Formula	Space group	System	Theory	Remark	Result
zinc-blende GaP	F-43m	Mg on Ga's site next to interstitial H, charge 0, atom: P with 1 H at 1.41 Å and 3 Ga at 2.37 to 2.38 Å, 1.4 Å from the defect	HSE06 ΔSCF on r2SCAN geometries	such values missed their lab check, which had only other elements; one k-point can split like atoms by about 0.3 eV	binding-energy shift of the P 2p photoemission peak from its position in the defect-free material 0.81 eV
wurtzite gallium nitride	P6_3mc, No. 186	calcium–phosphorus complex (Ca_Ga–P_N), charge +1, atom: P with 1 N at 1.82 Å, 3 Ga at 2.16 to 2.28 Å and 1 Ca at 2.64 Å, part of the defect	PBEsol ΔSCF on r2SCAN geometries	such values missed their lab check, which had only other elements	P 2p BE shift referenced to the phosphorus-on-gallium defect with charge +2 -3.88 eV
cubic indium phosphide	F-43m, No. 216	phosphorus–hydrogen complex (P_In–H_i), charge +1, atom: P with 3 P at 2.26 Å, part of the defect	r2SCAN ΔSCF	such values missed their lab check, which had only other elements; one k-point can split like atoms by about 0.3 eV	binding-energy shift of the P 2p photoemission peak from its position in the defect-free material 2.13 eV; P 2p initial-state CLS vs. defect-free bulk 1.86 eV; core-hole screening component of the phosphorus 2p XPS chemical shift vs. the defect-free crystal 0.27 eV
4H-silicon carbide	P6_3mc, No. 186	phosphorus–titanium complex (P_Si–Ti_Si), 4H polytype, charge +1, on the Si site with 4 C at 1.88 to 1.89 Å, atom: P with 4 C at 1.78 to 1.83 Å, part of the defect	HSE06 ΔSCF on r2SCAN geometries	such values missed their lab check, which had only other elements	P 2p BE shift referenced to the phosphorus-on-silicon defect with charge +1 -0.06 eV
ZrSiO4	I41/amd	P on Si's site, charge -1, atom: P with 3 O at 1.56 to 1.59 Å and 1 Si at 2.32 Å, part of the defect	r2SCAN ΔSCF	such values missed their lab check, which had only other elements	P 2p BE shift referenced to the phosphorus-on-silicon defect with charge +1 -2.66 eV; initial-state term of ΔE_B(P 2p) (reference: P on the Si site, defect charge +1) -2.31 eV; P 2p XPS shift due to final-state effects (referenced to phosphorus substituting for silicon in the +1 charge state) -0.35 eV